DFT results

| crystal | space group | case | theory | remark | binding energy of interstitial B to the vacancy (positive if they attract, without zero-point energy) [eV] | binding energy of interstitial B to the vacancy (positive if they attract, with zero-point energy from r2SCAN) [eV] |
|---|---|---|---|---|---|---|
| Ti2AlC | P63/mmc | B trapped at a vacancy of Al, B next to 4 Al and 4 Ti | RPBE on rescaled r²SCAN geometries | not checked against measurements | 0.79 | 0.82 |
| orthorhombic RhSi | Pnma | V_Si–B complex, B with 6 Rh and 2 Si neighbors | RPBE on rescaled r²SCAN geometries | not checked against measurements | 2.18 | 2.21 |